First-principles data

- amorphous Si₃N₄ with areal densities of 4.3 × 10¹⁴ NH₂/cm² and 4.3 × 10¹⁴ NH/cm², Ta atom (bonded to 5 Cl, and to N of the surface) of intact adsorbed TaCl5, coverage 0.86 × 10¹⁴ cm⁻²: r2SCAN+rVV10 (remark: one small patch, and a learned potential made the glass; the surface is metastable, as it has a lower form; a bond of the surface opens) minimum bond distance r_min(Ta–Cl) 2.31 Å, Ta-Cl bond length (max) 2.45 Å, bond length between adsorbate Ta and surface N 2.02 Å, height h above the top non-H atom of the adsorbate-free slab 0.9 Å